Computed values

Q: What does r²SCAN+rVV10 give for a freestanding AlN thin film with (10-10) orientation and 6 cation layers derived from the wurtzite structure (P63mc) (3×2, bare, 1 Ga for Al per cell (92 Å²), dopants in the cation layer just beneath the outermost one) (remark: not checked against measurements)?
A: The mean effective co-ordination number of gallium is 4.0, the mean gallium bond length ⟨d⟩ is 1.947 angstrom, the average Bader effective charge of Ga is 1.59 e and the mean change in the vectors of bonds distant from the dopant sites is 0.00 angstrom.